Computed values

binary-encounter-Bethe (BEB) theory on Hartree-Fock orbitals with an ωB97M-V threshold predicts that gaseous Bi(NH2) (name: amidobismuth) (remark: not checked against measurements) has a total cross section for ionization by electron impact at 50 eV of 7.73 Å², a total cross section for ionization by electron impact at 70 eV of 7.66 Å², a total cross section for ionization by electron impact at 100 eV of 7.08 Å², a total cross section for ionization by electron impact at 200 eV of 5.25 Å², a total cross section for ionization by electron impact at 500 eV of 2.94 Å² and a total cross section for ionization by electron impact at 1000 eV of 1.74 Å².